| compound | space group | system | theory | DMFT spectral gap in the paramagnetic state [eV] | m*/m_band (DMFT) | DMFT-calculated electronic heat capacity coefficient per f.u. [mJ/(mol K²)] | DMFT long-time local moment along one axis in the paramagnetic state, maximum over sites [μB] | largest instantaneous local magnetic moment along one axis from DMFT [μB] |
|---|---|---|---|---|---|---|---|---|
| Cr2Nb11O8 (chromium niobium oxide) | I4/mmm, No. 139 | double counting: following, bands: pbesol, kelvin: 600 | PBEsol+DMFT at 600 K, paramagnetic | 0.0 | 1.15 | 37.6 | 0.21 | 1.87 |